zb-GaN with 12.5% of the cations replaced by Ca and 4.17% of the N sites left vacant for charge compensation, stress-free, one quasi-random Ga42Ca6N46 cell by DFT-PBEsol (remark: not checked against measurements) => energy relative to the wurtzite phase 37.0 meV per formula unit
Al in Fm-3m, decohesion at a (111) layer of nickel atoms substituting for aluminum, 3.63 Ni per nm² or 1 per 4 primitive cells of the plane, neutral cell, cut between atomic planes 2.30 Å apart by r2SCAN+rVV10 on r2SCAN geometries (remark: not checked against measurements) => change in the work of rigid separation from the pure host value, per nickel atom 0.48 eV, ideal cleavage strength (rigid separation, estimated at the opening where the r2SCAN stress peaks) 16.4 GPa, peak traction change Δσ_max/σ_max,0 relative to the pure crystal (estimated at the r²SCAN peak opening) 17.3 %